Computed values

## monazite-type CaSeO4 (space group P21/c)
r2SCAN results
electronic permittivity by r2SCAN: 2.98

## Bi2 Sb1 Te5 (space group C2/m)
r2SCAN+rVV10 results
density: 7.09 g/cm³
energy above competing phases: 17 meV/atom
cohesive energy: 2.74 eV/atom

## Ag3 Hf1 In1 O5 (space group P$\bar{3}$1m)
r2SCAN results
volume: 15 Å³ per atom

## In1 Sb2 Tb1 (space group P3m1)
r2SCAN+rVV10 results
formation energy: -0.8 eV per atom

## Ni7 Sn7 Ta6 (space group R3)
r2SCAN results
density: 10.61 g/cm³
energy above competing phases: 29 meV/atom
cohesive energy: 5.37 eV/atom
states at Fermi level: 0.38 per eV per atom

## C7 Co3 Ti7 Zn2 (space group P4/mmm), double counting: fixed, bands: pbesol, kelvin: 600
PBEsol+DMFT at 600 K with a fixed double counting, paramagnetic results
paramagnet's gap by DMFT: 0.0 eV
mass enhancement by DMFT: 1.64
electronic heat capacity coefficient γ by DMFT, per formula unit: 36.8 mJ/(mol K²)
paramagnet's largest lasting local moment along one axis by DMFT: 0.53 μB
largest instantaneous local moment along one axis by DMFT: 1.52 μB

## Co3 Cu3 Se8(0001) surface (space group R$\bar{3}$m), non-spin-polarized
r2SCAN results
work function: 5.2 eV

## chalcopyrite MnSnAs$_{2}$
HSE06 results
calculated least direct gap: 1.54 eV
calculated band gap with spin-orbit coupling: 1.49 eV

## Nb7 S2 Se14 Ti2 W1 (space group P$\bar{6}$m2)
r2SCAN+rVV10 results
remark: the magnetic order is undecided
largest atomic moment: 0.74 μB
magnetisation: 0.04 T
size of the spin polarisation at Fermi level: 40 %
lead of parallel spins over the best other order: 2 meV per magnetic atom

## Fe1 In6 Rh1 (space group Pmn2$_{1}$)
r2SCAN results
net magnetic moment: 0.0 μB per atom

## Co4Pd4Zn (space group I4/mmm), double counting: fixed, bands: pbesol, kelvin: 600
PBEsol+DMFT at 600 K with a fixed double counting results
magnetic ions' share of the states at the poorer edge of the gap by DMFT, taken as 0 if there is no gap or a wide band sets it: 0.00 %

## Mn2MoIn (space group Fm-3m)
PBEsol results
calculated band gap: 0.0 eV

## N5 Nb2 Sc1 Zn1 (space group Cm)
r2SCAN results
volume: 12 Å³ per atom

## As1 Ga1 Ni2 (space group Pmn2$_{1}$)
a search for other structures (r2SCAN, from learned potentials' guesses) results
height above the crystal of the lowest other structure that a search finds: 1 meV per atom

## Ca3 Mo1 O6 Sc1 (space group R$\bar{3}$c)
r2SCAN results
net magnetic moment: 0.0 μB per atom

## As2 Ca3 Fe2 La2 N6 Nb2 S1 (space group I4/mmm), double counting: fixed, bands: r2scan, kelvin: 600
r2SCAN+DMFT at 600 K with a fixed double counting results
magnetic ions' share of the states at the poorer edge of the gap by DMFT, taken as 0 if there is no gap or a wide band sets it: 0.00 %

## Ca1 Ni1 (space group R$\bar{3}$m)
r2SCAN results
remark: the magnetic order is undecided
net magnetic moment: 0.1 μB per atom

## Au1 Mg2 Zr1 (space group Pmc2$_{1}$)
r2SCAN results
formation energy: -0.3 eV per atom

## La2Mg3Ge3 (space group P2/m)
r2SCAN results
formation energy: -0.7 eV per atom

## Ag1 As1 Se1 (space group Pnma)
r2SCAN with spin-orbit coupling results
inversion energy by r2SCAN (negative if inverted): -0.30 eV

## Cr1 Ga2 Sc1 Se6 (space group P2$_{1}$/c)
r2SCAN+rVV10 results
net magnetic moment: 0.0 μB per atom

## Co3 Mn1 Ta2(10$\bar{1}$0) surface (space group P6$_{3}$/mmc)
r2SCAN+rVV10 results
work function: 4.5 eV

## La3 Ni1 O4 (space group P3m1)
r2SCAN results
volume: 17 Å³ per atom

## Fe1 Li2 Mo1 O4 (space group I$\bar{4}$m2)
r2SCAN+U results
formation energy: -2.0 eV per atom